| Formula | Symmetry | Case | Theory | Result |
|---|---|---|---|---|
| AlBN2 | No. 8 | biaxially strained by +1.6% in the (100) plane | GGA-PBEsol | lowest zone-center optical phonon frequency (negative if imaginary) 246.8 cm⁻¹; mean high-frequency relative permittivity 5.058 |
| Hf2N5Nb3 | No. 187 | - | PET-OMat-S (machine-learned potential) | lowest zone-center optical phonon frequency (negative if imaginary) 79.84 cm⁻¹ |
| Ba2O6TeZn | No. 225 | biaxially strained by +1% in the (001) plane | PET-OMAD-S (machine-learned potential) | lowest zone-center optical phonon frequency (negative if imaginary) 54.86 cm⁻¹ |
| C2GeSi | No. 156 | biaxially strained by +2.4% in the (11-20) plane | MACE-MPA-0 (machine-learned potential) | lowest zone-center optical phonon frequency (negative if imaginary) 190.6 cm⁻¹ |